tetragonal Pb$_{4}$SSe$_{2}$Te (space group P4/mmm) was studied in r2SCAN+rVV10, where its atomic volume equals 29.7 Å^3/atom. orthorhombic IrAgPtNiAl$_{4}$ (space group Amm2) was studied in PET-OMat-S (machine-learned potential), where its atomic volume equals 14.3 Å^3/atom. Within HSE12s, BaHg2Ga3 (space group P6/mmm) is found to have an atomic volume of 24.6 Å^3/atom. Within MACE-MPA-0 (machine-learned potential), orthorhombic RhMoO$_{5}$ (space group Pmma) is found to have an atomic volume of 12.0 Å^3/atom.